crystal; symmetry; system; method; result
alpha-quartz germania; P3121; vacancy–vacancy defect pair (VGe–VO), charge +1, spin 1/2, about C1 symmetry, nucleus: Ge with 4 O at 1.70 to 1.92 Å, part of the defect, 4.25 Å from the atom with the most spin; HSE06 hybrid DFT; "quadrupole coupling eQVzz/h of ⁷³Ge -67.8 MHz; field-gradient asymmetry η 0.11; net spin on the atom (in its Voronoi cell) 0.000 electrons"
w-aluminum nitride; -; germanium–zinc defect pair (GeAl–ZnAl), charge +1, spin 1/2, about C1 symmetry, nucleus: Ge with 4 N at 1.83 to 1.88 Å, part of the defect, 3.76 Å from the atom with the most spin; r2SCAN on HSE06 geometries; "quadrupole coupling eQVzz/h of ⁷³Ge 13.0 MHz; net spin on the atom (in its Voronoi cell) -0.001 electrons"